Calculated properties

RPBE predicts that Sc impurity at the Sigma 11 (113) symmetric tilt boundary about [1$\bar{1}$0] in fcc Rh (1 solute atom per 0.84 nm²) (remark: the same calculation in r2SCAN missed its lab check) has a segregation energy from a substitutional site in bulk Rh (negative if bound) (most stable site) of -0.24 eV.
RPBE gives Mo/Mg(0001) (single adatom) (remark: the same calculation in r2SCAN+rVV10 missed its lab check on barriers) a hopping diffusion barrier in the easiest direction of 0.033 eV.
DLPNO-CCSD(T)/CBS//B3LYP-D4 plus ωB97M-V/SMD solvation with no outer waters predicts that the aqueous equilibrium [WO2F3(OH)]²⁻ + HF ⇌ [WO2F4]²⁻ + H2O (remark: not checked against measurements, and ωB97M-V/SMD's mean absolute error on binding constants is 8.1 log units) has a log10 of the equilibrium constant at 25 °C of 7.7.
DFT-PBEsol predicts that the antipolar Pbca phase of Hf$_{0.5}$Zr$_{0.5}$O$_2$ with Mg substituted on 3.12% of the cation sites and 1.56% of the O sites vacant for charge compensation (epitaxially strained to the (001) plane of the polar phase at +2% biaxial strain, in its own lowest-energy orientation, single Zr$_{16}$Hf$_{15}$MgO$_{63}$ SQS) (remark: not checked against measurements) has a shortest edge of the pseudocubic cell of 4.933 Å, a middle edge of the pseudocubic cell of 5.134 Å and a longest edge of the pseudocubic cell of 5.339 Å.
r²SCAN+rVV10 gives (benzene)(1,3-cyclohexadiene)ruthenium adsorbed on TiN(111), with a full layer of O in the places of the next N (coverage 1.08 per nm², intact) (remark: an idealized termination; a bond of the surface opens) a shortest bond from adsorbate Ru to surface Ti of 2.79 Å, a shortest bond from adsorbate C to surface Ti of 2.69 Å, a largest change in Ru-C bond length on adsorption of 0.117 Å and a largest change in C-C bond length on adsorption of -0.017 Å.
PW6B95-D3(BJ)//ωB97X-D3(BJ) gives the gas-phase reaction MoOF4 + Si(CH3)(OSiH3)3 → Mo(OSi(OSiH3)3)(CH3)F4 (second reactant: a molecular model of a methyl; surface modeled: a low-k organosilicate) (remark: not checked against measurements) an activation enthalpy at 298 K (from separated reactants, singlet path) of 190.9 kJ/mol.
RPBE predicts that a substitutional Nb impurity in face-centered cubic Al (remark: the same calculation in PBEsol missed its lab check) has a relaxation volume of 0.4 Å³, a slope of the formation energy with tensile biaxial strain in the (111) plane of -2 meV/% and a slope of the formation energy with tensile strain under uniaxial stress along [100] of -1 meV/%.
DFT-PBEsol gives CaTiO$_3$ perovskite ((111) film clamped to the lattice of SrRuO3, space group Pc) (remark: not checked against measurements) a strain energy relative to the stress-free cell of 55.4 meV per formula unit, a mean in-plane stress (positive if tensile) of 6.4 GPa and an imposed biaxial strain (positive if tensile) of 2.53 %.
HSE06 ΔSCF on r²SCAN geometries predicts that a random atom in In-Ga-Zn oxide (amorphous, 2:3:1 metal atomic ratio) (undefected) (remark: not checked against measurements; a learned potential made the glass) has a core-level In 3d binding-energy shift (relative to its element's mean in the defect-free film, highest of 4 sites) of 0.15 eV, a scatter (1σ) of the core-level In 3d binding-energy shift (over 4 sites) of 0.37 eV, a core-level O 1s binding-energy shift (relative to its element's mean in the defect-free film, mean over 16 sites) of 0.05 eV, a core-level O 1s binding-energy shift (relative to its element's mean in the defect-free film, lowest of 16 sites) of -0.74 eV, a core-level O 1s binding-energy shift (relative to its element's mean in the defect-free film, highest of 16 sites) of 0.65 eV and a scatter (1σ) of the core-level O 1s binding-energy shift (over 16 sites) of 0.42 eV.
ωB97M-V with measured sublimation enthalpies gives the reaction Zn(C2H5)2(g) + MoO2Br2(g) → Mo(s) + ZnBr2(g) + C2H6(g) + 2 CO(g) + 2 H2(g) (remark: this method missed its lab check) a reaction enthalpy at 298 K of -0.79 eV.
LDA on r²SCAN+rVV10 geometries gives a free-standing (111) film of 3 cation layers cut from polar orthorhombic (Pca21) Hf0.5Zr0.5O2 (polar axis c, Hf and Zr in alternate planes, with 1 × (OH⁻ added on the positive face and H⁺ added on the negative face) per 45 Å² cell) (remark: not checked against measurements; sensitive to the arrangement of H) a vacuum level at the polarization's positive face minus that at its negative face of 0.40 eV.
rev-vdW-DF2 gives the Langmuir–Hinshelwood step cyclo[C(CH$_2$CH$_3$)(O)CHCHCHCH](a) + O(a) → cyclo[C(CH$_2$CH$_3$)(O)CCHCHCH](a) + OH(a) over Ru(10$\bar{1}$5) a C-H distance in the transition state (breaking bond) of 1.39 Å, a H-O distance in the transition state (forming bond) of 1.33 Å, a magnitude of the transition state's imaginary frequency (rigid slab) of 1470 cm-1, a net Bader charge on the adsorbate in the transition state of -1.63 e and a zero-point correction to the forward barrier of -0.19 eV.
DFT-r2SCAN predicts that the Si-O pair (Si$_{Al}$–O$_{i}$) in alpha-Al$_2$O$_3$ in R$\bar{3}$c, no. 167 (lowest formation energy configuration for each q) (remark: not checked against measurements) has a lowest principal value of the elastic dipole (positive if it expands the crystal) (charge +1, Fermi level at the valence band top) of 4.9 eV, a middle principal value of the elastic dipole (positive if it expands the crystal) (charge +1, Fermi level at the valence band top) of 10.9 eV and a highest principal value of the elastic dipole (positive if it expands the crystal) (charge +1, Fermi level at the valence band top) of 22.0 eV.
HSE06 on r²SCAN geometries gives an In atom (bonded to 5 O; 3.22 Å from the defect) at interstitial H (charge -1; as H on metal; nearest metals Zn at 1.6 Å, In at 1.8 Å, In at 3.2 Å, In at 3.4 Å and Ga at 3.5 Å) in In-Ga-Zn oxide (amorphous, 2:1:1 metal atomic ratio) (remark: such values missed their lab check, which had only other elements; a learned potential made the glass; usually not the lowest form at this charge; includes a lasting rearrangement of the glass) a quadrupole coupling C_Q of ¹¹⁵In of -230 MHz.
CCSD(T)//PBE0-D3(BJ) gives the gas-phase reaction AlH2(CH3CH(CH3)O) → AlH2(CH3CHO) + CH3 (remark: not checked against measurements) a reaction enthalpy at 298 K of 359.3 kJ/mol.
DFT-HSE06 predicts that a vacancy of Ge next to a vacancy of Si in zinc-blende SiGe in F-43m (an ordered alloy, in its lowest form at each charge) (remark: the spin is unsure; not checked against measurements) has a change in formation energy at a hydrostatic volume change of -1.5% (charge -3, Fermi level at the valence band top) of -304 meV.